Calculated properties

The etch step (*Si)SiF3 + HF(g) + H2O(g) → *SiH + H2O(g) + SiF4(g) (HF breaking the last Si-Si back bond, with H2O as the proton's relay) on Si(111):H (1 H per top Si) (computational cell spanning 1.15 nm² in the surface plane) was studied in r²SCAN+rVV10, where its out-of-plane dipole change per cell at the transition state (relative to the surface before reaction, positive outwards) equals 0.40 e Å, its Hirshfeld atomic charge q(F) of the reacting atom at the TS equals -0.17 e, its Hirshfeld atomic charge q(O) of the reacting atom at the TS equals -0.06 e and its change in perpendicular dipole moment per cell from the starting surface to the end of the step (positive towards the vacuum, any evolved gas removed) equals 0.27 e Å.
Within r²SCAN+rVV10, the etch step (*O)3SiF + H2O(g) → (*O)2SiF(OH) + *OH (H2O breaking the Si-O back bond) on a-SiO₂ slab carrying 1.4 free OH per nm² of surface (site: Si, initial bonds: F 1.58 Å, O 1.62 Å, O 1.64 Å, O 1.66 Å, bond broken: 1.66 Å, cell area: 1.45 nm²) (remark: one patch of a glass that a learned potential made; one site of one small amorphous model; the surface is metastable, as it has a lower form) is found to have a Δμz per cell (surface with adsorbed products − initial surface, z pointing out of the surface) of 0.07 e Å.